Simulation summary

tetragonal RbNaPrNbO₅ [P4/nmm, no. 129] / DFT (r2SCAN) / ΔG(*OH): 1.21 eV
orthorhombic Ca₃Mn₂O₇ [Cmc2₁, no. 36] / r2SCAN+U / ΔG(*OH): 0.94 eV / overpotential for water oxidation to O₂: 0.90 V / ΔG_O* − ΔG_OH*: 2.13 eV / absolute deviation of the OH* → O* reaction free energy from 1.6 eV: 0.53 eV
triclinic UV₂O₆ [P1̄, no. 2] / r2SCAN+U / ΔG(*OH): 0.27 eV
triclinic Li₆Co₅(P₂O₇)₄ [P1̄, no. 2] / r2SCAN+U / ΔG(*OH): 1.68 eV / overpotential for water oxidation to O₂: 1.07 V / ΔG_O* − ΔG_OH*: 2.30 eV / absolute deviation of the OH* → O* reaction free energy from 1.6 eV: 0.70 eV